{"compound": "Mn3AuN", "space_group": "P-4m2", "method": "DFT (r2SCAN)", "formation energy from the elements [eV per atom]": -0.53}